Computed values

[transition-state theory on ωB97M(2)//PBE0-D3(BJ)] gas-phase reaction TiCp2HMe → TiCp2 + CH4 (remark: not checked against measurements; the products need a change of spin): log10 of the high-pressure-limit unimolecular rate constant k∞ in s⁻¹ at 200 °C = 5.3, log10 of the high-pressure-limit unimolecular rate constant k∞ in s⁻¹ at 300 °C = 6.6, log10 of the high-pressure-limit unimolecular rate constant k∞ in s⁻¹ at 400 °C = 7.5
[DFT-r2SCAN] amorphous InGaZnO4 of low density (5.53 g/cm³), Zn atom (neighbours O at 1.86, 1.92, 2.08 and 2.09 Å; nearest metal Zn at 2.89 Å; 2.42 Å from the defect) at interstitial H (charge +1; as a hydroxyl; nearest metals Zn at 2.4 Å, Zn at 2.4 Å, Zn at 2.4 Å, Ga at 2.4 Å and In at 2.7 Å) (remark: not checked against measurements; a learned potential made the glass; without the cell's charged background, about 0.2 eV higher per unit of positive charge; with the core hole its sign may differ): Zn 1s XPS binding energy shift (initial-state approximation) referenced to the mean of all Zn sites in the defect-free film = 0.30 eV, initial-state zinc 1s core-electron binding energy minus that of the same atom without the defect = 0.54 eV
[B3LYP-D4/C-PCM with no outer waters] [In(C7H5O2)(H2O)5]2+ in water, octahedral, singlet, ligand bound by 1 carboxyl O; ligand, in any protonation state: benzoate: largest harmonic wavenumber = 3795 cm-1
[HSE06 + Boltzmann transport with a constant mean free path] TiOsSi (titanium osmium silicide) (Ima2, no. 46), r2SCAN-optimized geometry with lattice parameters c < a < b (remark: the same calculation in r2SCAN missed its lab check; a component's sign depends on the scattering that is assumed; so anisotropic that a polycrystal's value can lie far from the mean): low-field ordinary Hall constant at 295 K for a field applied along the a direction (positive if hole-like) = -2.93 ×10⁻¹⁰ m³/C, weak-field ordinary Hall coefficient at 295 K with the magnetic field along the b axis = 11.1 ×10⁻¹⁰ m³/C, RH (ordinary, B → 0, B ∥ c, T = 295 K, negative if electron-like) = -11.3 ×10⁻¹⁰ m³/C, directional mean of the ordinary Hall coefficient for ωcτ ≪ 1 at 295 K (RH < 0 for electrons) = -1.05 ×10⁻¹⁰ m³/C
[DFT-r2SCAN] amorphous GaZnO_x (Ga/Zn = 1/5), Zn atom (bonded to 3 O and 1 H; to 4 O without the defect; 1.90 Å from the defect) at an O vacancy holding one H (charge +1; as H on metal; the missing O was bonded to 4 Zn; nearest metals Zn at 1.8 Å, Zn at 1.9 Å, Zn at 1.9 Å, Zn at 2.7 Å and Ga at 3.8 Å) (remark: not checked against measurements; a learned potential made the glass; without the cell's charged background, about 0.2 eV higher per unit of positive charge; with the core hole its sign may differ): Zn 1s XPS binding energy shift (initial-state approximation) referenced to the mean of all Zn sites in the defect-free film = 1.06 eV, initial-state zinc 1s core-electron binding energy minus that of the same atom without the defect = 0.89 eV
[CCSD(T)//ωB97X-D3(BJ)] dissociation of MgI2 into MgI and I in the gas phase (remark: not checked against measurements): BDE(0 K) = 3.35 eV
[r2SCAN+rVV10//rev-vdW-DF2] the reaction cyclo[CH2CH2CHCHCH]* → CpH* + H* on Al-terminated Al3Ti(110) (remark: the same calculation in rev-vdW-DF2 missed its lab check): ETS − EIS, with the adsorbed reactant as initial state = 1.03 eV
[RPBE//r2SCAN+rVV10] amorphous HfF4 (a-HfF4), reaction Hf* + 4 F* + 3 Hhfac(g) → Hf vacancy + HfF(hfac)3(g) + 3 HF(g) at a top Hf atom (originally bonded to 6 F), surface area of 1.39 nm² per cell (remark: r2SCAN+rVV10 missed its lab check on which materials etch; one site of one small amorphous model): ΔE_rxn per atom removed (overall reaction) = 1.53 eV